Simulation summary

crystal	case	functional	Ag-N bond length to the leaving ligand in the reactant [Å]	summed Wiberg-Mayer bond order to the departing ligand	relaxed force constant of the breaking bond [N/m]	q$_{Bader}$(leaving ligand) in the reactant [e]	ΔE$_{elec}$ for dissociation into unrelaxed fragments [kJ/mol]
the gas-phase reaction Ag(hfac)(NH3) → Ag(hfac) + NH3	hfac: hexafluoroacetylacetonato	PBE0-D3(BJ)	2.179	0.33	94	0.17	121